Vanadium substituting for molybdenum in ordered Mo0.5W0.5S2 [P-6m2, #187] (1 of 4 replaced) was studied in PET-OMat-S+D3(BJ) (machine-learned potential), where its ΔE_sub equals -0.1 eV.